* InAu (#221): DFT-HSE06 (remark: doubtful: it includes the strain energy of another functional's geometry) mixing energy relative to Au and In in the Im3̄m structure -90.83 meV/atom